{"formula": "Cu2MoZr5", "sg": "I4/mmm", "xc": "EAM (force field)", "remark": "doubtful: it relaxed to a cell whose proportions differ from the given one's by over 8%", "volume [Å³/atom]": 19}
{"formula": "TiCr2S6", "sg": "C2/m", "case": "-0.75% uniaxial strain along [010]", "xc": "LDA", "remark": "doubtful: the run may have ended in a false, metastable or unconverged electronic or spin state", "net magnetic moment [μB/atom]": 0.0}
{"formula": "Zn2Cd2STe3", "sg": "R3m", "xc": "B1WC", "calculated band gap [eV]": 0.9}
{"formula": "Ti3Mo5", "sg": "Imm2", "xc": "PBEsol", "lowest optical phonon at the zone centre (negative if imaginary) [cm⁻¹]": 103.3}